amorphous HfO2 with 6.7 OH per nm², surface Hf atom (bonded to 6 O, and to O of the adsorbate; 3.2 Å below the adsorbate-free surface's top heavy atom) beside intact adsorbed AlMe2(OiPr), coverage 0.84 per nm² | r2SCAN+rVV10 (remark: one small patch, and a learned potential made the glass) | minimum Hf–O bond length: 2.04 angstrom | maximum bond distance r_max(Hf–O): 2.24 angstrom | Hf–O bond length to the adsorbate: 2.23 angstrom